1. reaction Pt(PF3)4(g) + SiH3N(CH3)2(g) → PtSi(s) + HN(CH3)2(g) + 4 PF3(g) + H2(g): optB88-vdW//rev-vdW-DF2 (remark: this method missed its lab check, putting depositions too far uphill) electronic energy change of the reaction, ΔE 0.56 eV, ΔG_rxn (200 °C, each gas at 1 bar) -2.46 eV, ΔG_rxn (300 °C, each gas at 1 bar) -3.04 eV, ΔG_rxn (400 °C, each gas at 1 bar) -3.61 eV